Calculated properties

Task: estimate the PBEsol on r2SCAN geometries result for germanium interstitial in amorphous SiOCN with 11% hydrogen (charge +1, Fermi level at mid-gap, mean over cells' lowest sites) (remark: not checked against measurements; the glass is a bond-switching model).
Answer: solution energy (against bulk Ge) 2.67 eV and solution energy (against a free Ge atom) -1.48 eV

Q: What does RPBE//rev-vdW-DF2 give for the reaction Co(iPr-amd)2* → Co(CH3CH(CH3)NC(CH3)NC(CH3)CH3)(iPr-amd)* + H* on Co/Si-terminated CoSi(100) precovered with 10.2 H per nm² (1.56 nm² cell, iPr-amd: N,N'-diisopropylacetamidinate) (remark: the barrier may be far too high, as the path may not begin at the reactant's lowest pose; may be bound too weakly, as this method favours another spin)?
A: The energy of the transition state relative to the gas-phase reactant is 3.00 eV and the energy of the transition state less that on the clean surface, both relative to the gas is 2.42 eV.

Task: estimate the PBEsol on rescaled r2SCAN geometries result for an unsupported Ø 0.96 nm nanowire with [110] axial orientation, made of cubic RuSi in Pm-3m, cubic (24 atoms per repeat, as Ru12Si12) (remark: not checked against measurements).
Answer: excess energy over the bulk crystal (0 K) 0.808 eV/atom and excess energy per nominal surface area (0 K) 2.51 J/m²

Task: estimate the DD-r2SCAN result for a hafnium–vacancy defect pair (Hf_Ga–V_Ga) in beta-Ga2O3 (on the Ga site with 4 O neighbours at a mean 1.84 Å and the Ga site with 4 O neighbours at a mean 1.84 Å, net spin 1 μB at charge -1 and 0 μB at charge -2, in a metastable form at charge -1) (remark: it has rearranged away from the named sites; one charge is never the lowest (negative U); the host also self-traps holes; such values missed their lab check).
Answer: vertical emission energy if radiative (hole capture at charge -2) 0.94 eV and vertical photoionization energy (hole release from charge -1) 3.75 eV

Task: estimate the B2GP-PLYP-D3(BJ)//ωB97X-D3(BJ) result for the gas-phase dissociation Te(NH2)(OtBu) → Te(NH2) + OtBu (remark: not checked against measurements).
Answer: bond dissociation energy at 0 K 2.43 eV

Task: estimate the r2SCAN+rVV10 result for a neutral Ge atom on Ga's site in Ga-adatom-stabilized clean GaN(000-1)-(2×2) surface (1.05 nm² cell) (remark: the polar slab has an unscreened field; the reference has a trapped carrier, so it depends on that one's depth).
Answer: Bader charge of the Ge atom (in an adatom's place) 1.32 e, Bader charge of the Ge atom (in the second atomic layer) 2.06 e, Bader charge of the Ge atom (in the fourth atomic layer) 2.06 e and Bader charge of the Ge atom (in the sixth atomic layer) 2.07 e

Task: estimate the HSE06 hybrid DFT result for an O atom (bonded to 1 H at 0.99 Å, 1 Al at 1.99 Å, 1 Zn at 2.07 Å and 1 In at 2.39 Å; bonded to the added H; 0.7 Å into the amorphous In3GaZn2O8 from the interface) at an In vacancy with added 2 H (charge +1; 1.5 Å into the amorphous In3GaZn2O8 from the interface) in a stack of a-Al2O3/a-In3GaZn2O8 stack (remark: one small model of the interface; includes a wider rearrangement of the stack).
Answer: intrinsic-atomic-orbital (IAO) charge of O (ground state) -0.87 e

Q: What does LAK on r2SCAN geometries give for an In atom (bonded to 6 O; 3.57 Å from the defect) at interstitial H (charge +1; as a hydroxyl; nearest metals In at 2.6 Å, In at 2.7 Å, In at 2.7 Å, Zn at 2.8 Å and In at 2.9 Å) in amorphous indium zinc oxide with an atomic In:Zn ratio of 2:1 (remark: such values missed their lab check, which had only other elements; a learned potential made the glass; includes a lasting rearrangement of the glass)?
A: The quadrupole coupling C_Q of ¹¹⁵In is -141 MHz.

Q: What does r2SCAN on r2SCAN+rVV10 geometries give for a free-standing (101) film of 8 cation layers cut from polar orthorhombic (Pca21) HfO2 (polar axis c, with 4 H2O taken up on each face and 1 × (H⁺ taken off on the positive face and H⁺ added on the negative face) per 36 Å² cell) (remark: not checked against measurements; the bare film is only metastable)?
A: The energy change from the bare film (per cell, taking up H2O, negative if favorable) is -11.792 eV.

Task: estimate the PBEsol ΔSCF on r2SCAN+rVV10 geometries result for a C atom (in CO2; bonded to 2 O, and to Si of the surface) of reacted CO2 (inserted into a surface Si-Si bond) on fluorine-passivated Si(100)-2×1 surface with a single F on every dimer atom (coverage 0.85 per nm²) (remark: not checked against measurements; other products may be lower; less sure, as electrons probably drifted into a level that the hole pulls down).
Answer: core-level C 1s binding-energy shift (relative to C bonded to 2 O in gaseous CO2) -3.86 eV

Task: estimate the optB88-vdW//rev-vdW-DF2 result for Ni(CH3CH(CH3)NC(CH3)NC(CH3)CH3)* → Ni* + CH3CH(CH3)NC(CH3)NC(CH3)CH3* on the Al-terminated Ni2Al3(10-11) surface (remark: the same calculation in rev-vdW-DF2 missed its lab check; the barrier may be far too high, as the top wasn't joined to the reactant; no saddle, as the path falls straight to the products).
Answer: energy of the proposed path's top above the adsorbed reactant 0.23 eV

Task: estimate the harmonic transition-state theory on RPBE//rev-vdW-DF2 result for the dissociation NH3* → NH2* + H* on the Mo(110) surface precovered with 1.1 toluene molecules per nm² (1.75 nm² cell).
Answer: log10 of the forward rate constant in s⁻¹ (200 °C) 5.2, log10 of the forward rate constant in s⁻¹ (300 °C) 6.4, log10 of the forward rate constant in s⁻¹ (400 °C) 7.3 and log10 of the backward rate constant in s⁻¹ (300 °C, per site at unit coverages) -0.4

Task: estimate the DD-r2SCAN result for Al on Si's site next to F on O's site in α-quartz SiO2 in P3221 (in its lowest form at each charge) (remark: the pair may not be bound; not checked against measurements).
Answer: lowest principal value of the elastic dipole (positive if it expands the crystal) (charge -2, Fermi level at the valence band top) -2.7 eV, middle principal value of the elastic dipole (positive if it expands the crystal) (charge -2, Fermi level at the valence band top) 3.9 eV and highest principal value of the elastic dipole (positive if it expands the crystal) (charge -2, Fermi level at the valence band top) 6.5 eV

Q: What does PBEsol ΔSCF on r2SCAN geometries give for an aluminum–zirconium defect pair (Al_La–Zr_La) in A-type La2O3 (charge -1, atom: O with 1 Al at 1.77 Å, 1 Zr at 2.38 Å and 2 La at 2.48 to 2.49 Å, 1.8 Å from the defect) (remark: such values missed their lab check)?
A: The core-level O 1s binding-energy shift (relative to the same site in the perfect crystal) is 0.43 eV and the core-level O 1s binding-energy shift (relative to the mean over O's sites in the perfect crystal) is 0.56 eV.

Q: What does BEEF-vdW on rev-vdW-DF2 geometries give for an ordered monolayer of the phosphonic acid C6H7O3P (R-PO(OH)2 → RPO3H* + ½ H2, R = phenyl) on pristine Cu(110) (4.46 molecules per nm², 2 per cell) (remark: not checked against measurements)?
A: The work function of the uncoated surface is 4.66 eV.

Task: estimate the harmonic transition-state theory on optB88-vdW//rev-vdW-DF2 result for the reaction Ir(C2H4)2(acac)* + H* → Ir(C2H4)2* + Hacac* on Ir(100) (Hacac: acetylacetone (enol), acac: acetylacetonate) (remark: the same calculation in rev-vdW-DF2 missed its lab check on barriers; the saddle is only one stage's, and another may be higher; DFT didn't follow the whole path; an earlier saddle may be higher).
Answer: log10 of the forward rate constant in s⁻¹ (200 °C, per site at unit coverages) 2.9, log10 of the forward rate constant in s⁻¹ (300 °C, per site at unit coverages) 4.7 and log10 of the forward rate constant in s⁻¹ (400 °C, per site at unit coverages) 5.9

Q: What does RPBE ΔSCF on r2SCAN+rVV10 geometries give for an I atom (bonded to Hf; accepting an H bond from N; one of 4 alike) of intact adsorbed HfI4 on (111) surface of TiN with a full NH overlayer where the next nitrogen layer would lie (coverage 1.08 per nm²) (remark: not checked against measurements; an idealized termination)?
A: The core-level I 3d5/2 binding-energy shift (relative to I bonded to Hf in gaseous HfI4, after adding the adsorbate-free surface's work function) is -5.19 eV.

Task: estimate the r2SCAN+rVV10 result for iPrOH adsorbed on bare Si0.5Ge0.5(100), with buckled dimers (p(2×2)) (coverage 0.82 per nm², intact) (remark: one random arrangement of the alloy).
Answer: deformation energy of the surface 0.21 eV, deformation energy of the adsorbate 0.14 eV, interaction energy of the deformed adsorbate and surface -1.72 eV and nonlocal dispersion term of the adsorption energy -0.31 eV

Q: What does HSE06 on r2SCAN geometries give for an O atom (neighbours Zn at 1.85 Å (which has 3 O), In at 2.07 Å (4 O), Zn at 2.16 Å (4 O), Zn at 2.18 Å (5 O); 3.18 Å from the defect) at an O vacancy holding one H (charge 0; as H on metal; the missing O was bonded to 2 Ga and 2 Zn; nearest metals Ga at 1.8 Å, Ga at 2.1 Å, Zn at 2.5 Å, Zn at 2.9 Å and Zn at 2.9 Å) in amorphous In-Ga-Zn oxide (In:Ga:Zn = 1:3:6) (remark: a learned potential made the glass; this form is never the stable one in HSE06)?
A: The net s spin on the atom (in its PAW sphere) is 0.006 electrons and the net p spin on the atom (in its PAW sphere) is 0.076 electrons.

Task: estimate the HSE06 on r2SCAN geometries result for an O atom (bonded to 3 In at 2.05 to 2.09 Å) in am-In2O3 (defect-free, quenched sample 6) (remark: such values missed their lab check; a learned potential made the glass).
Answer: quadrupole coupling C_Q of ¹⁷O 4.87 MHz

Task: estimate the HSE06 hybrid DFT result for Ga-vacancy defect near the interface of a pseudomorphically strained Al0.25Ga0.75N epilayer on GaN(0001) (1.0 Å into the GaN from interface 1, the Ga face, (0001), of GaN against Al0.25Ga0.75N, at a site bonded to 4 N) (remark: one site in one model; the defect moves or rebonds away from this site; this method missed its lab check).
Answer: isotropic N-14 hyperfine coupling of the atom with the most spin (charge state +2) 68.1 MHz

Task: estimate the RPBE result for diffusion of the interstitial H along the coincidence interface of Al3Sc(111) with N-terminated TiN(111) (matched at 1:4 surface cells, rotated by 0°, TiN strained by -3.4% and -3.4%) (remark: the same calculation in r2SCAN missed its lab check; an idealized interface).
Answer: migration barrier (along [10-1]) 0.67 eV, migration barrier (along [-12-1]) 0.67 eV, migration barrier in the easiest direction minus the bulk's 0.53 eV and migration barrier in the easiest direction minus the bulk's, plus the segregation energy -0.25 eV

Task: estimate the transition-state theory on PBEsol result for an isolated Fe adatom at the B-type step (triangular microfacet) on Ru(0001) (remark: the same calculation in r2SCAN+rVV10 missed its lab check on barriers).
Answer: rate per path of descending the step by a hop (25 °C) 2.8 s⁻¹, rate per path of descending the step by a hop (100 °C) 710 s⁻¹, rate per path of descending the step by a hop (250 °C) 390000 s⁻¹ and rate per path of descending the step by a hop (400 °C) 1.3e+07 s⁻¹

Q: What does RPBE on r2SCAN geometries give for the recoil ejection of H from the surface of 4H-SiC(0001), with one OH on each top Si atom (kick along the outward normal to the H atom, which has 1 H-O bond to the surface and is outermost, 0.98 nm² cell at 0 K) (remark: not checked against measurements)?
A: The frozen-atom removal energy (to take neutral H far away with every atom frozen) is 4.97 eV.

Task: estimate the HSE06 ΔSCF on r2SCAN+rVV10 geometries result for a C atom (bonded to 3 H and C; one of 2 alike) of intact adsorbed iPrOH on monoclinic ZrO2(-111) hydroxylated to 4.5 bridged OH groups/nm² (coverage 0.75 per nm²) (remark: not checked against measurements; a bond of the surface opens).
Answer: core-level C 1s binding-energy shift (relative to C bonded to 3 H and C in gaseous iPrOH, a mean over 2 such atoms) -0.79 eV

Task: estimate the r2SCAN+rVV10 result for one CO molecule in amorphous TiSi2O6 (at one cell's lowest site, centred 3.06 Å from the nearest atom of the undisturbed glass, closest contact C to O 2.88 Å, at rest) (remark: a learned potential made the glass).
Answer: harmonic wavenumber of the guest with the glass held still (highest mode) 2170 cm-1, harmonic wavenumber of the guest with the glass held still (2nd highest mode) 200 cm-1, harmonic wavenumber of the guest with the glass held still (3rd highest mode) 110 cm-1, harmonic wavenumber of the guest with the glass held still (4th highest mode) 110 cm-1, harmonic wavenumber of the guest with the glass held still (5th highest mode) 70 cm-1 and harmonic wavenumber of the guest with the glass held still (6th highest mode) 40 cm-1

Task: estimate the RPBE//r2SCAN+rVV10 result for the reaction F* + H* → HF(g) (recombinative desorption) at neighbouring atoms of two dimers in one row (Ge-F and Sn-H) on otherwise H-saturated Ge(001)(2×1) (2.56 nm² cell) (remark: not checked against measurements).
Answer: reaction energy (to the separated products) 1.00 eV, reaction energy (to the adsorbed products, before desorption) 0.92 eV and desorption energy of the gaseous product 0.07 eV

Task: estimate the G0W0@ωB97X-D3(BJ)//ωB97X-D3(BJ) result for gaseous InCl3(thf) (name: trichloro(tetrahydrofuran)indium) (remark: not checked against measurements).
Answer: binding energy of occupied level 20 (counted from the highest, with levels of like energy grouped) 25.4 eV, binding energy of occupied level 21 (counted from the highest, with levels of like energy grouped) 25.6 eV, binding energy of occupied level 22 (counted from the highest, with levels of like energy grouped) 25.8 eV, binding energy of occupied level 23 (counted from the highest, with levels of like energy grouped) 26.3 eV and binding energy of occupied level 24 (counted from the highest, with levels of like energy grouped) 33.4 eV

Task: estimate the HSE06 hybrid DFT result for vanadium on the aluminum site in α-Al2O3 (charge -1, spin 3/2, about C3 symmetry, nucleus: Al with 6 O at 1.80 to 2.00 Å, 3.23 Å from the atom with the most spin, mean of 3 alike).
Answer: quadrupole coupling eQVzz/h of ²⁷Al -4.42 MHz, field-gradient asymmetry η 0.63, net spin on the atom (in its Voronoi cell) 0.003 electrons, net s spin on the atom (in its PAW sphere) 0.001 electrons, net p spin on the atom (in its PAW sphere) 0.001 electrons and net d spin on the atom (in its PAW sphere) 0.001 electrons

Task: estimate the rev-vdW-DF2 result for the band of the Al-O stretch of OH bonded to Al (mixed with the bend of OH bonded to Al; 3 modes per cell) at the reacting site before the step O-H* + SiMe3(NMe2) → O-SiMe3* + HNMe2 on AlN(10-10) fully covered with Al–OH and N–H groups (one adsorbate per top-layer Al or N) (0.9 nm² cell).
Answer: harmonic wavenumber (intensity-weighted mean) 757 cm-1

Task: estimate the RPBE on r2SCAN geometries result for iridium on the osmium site (Ir_Os) in cubic OsAl in Pm-3m, cubic (rich limits set by the pure elements or spontaneous vacancies, ignoring other compounds) (remark: not checked against measurements).
Answer: solution energy (Os-rich, Ir from bulk Ir) -1.23 eV and solution energy (Al-rich, Ir from bulk Ir) -1.95 eV

Q: What does r2SCAN ΔSCF give for a Ga atom (with a share of the trapped electrons; neighbours O at 1.85, 1.97 and 2.01 Å; nearest metal Ga at 2.51 Å; 1.44 Å from the defect) at an O vacancy (charge 0; the missing O was bonded to 3 Ga; nearest metals Ga at 1.3 Å, Ga at 1.4 Å, Ga at 3.0 Å, Ga at 3.2 Å and Ga at 3.5 Å) in amorphous gallium zinc oxide with an atomic Ga:Zn ratio of 5:1 (remark: not checked against measurements; a learned potential made the glass; includes a lasting rearrangement of the glass)?
A: The core-level Ga 2p binding-energy shift (relative to its element's mean in the defect-free film) is -0.07 eV.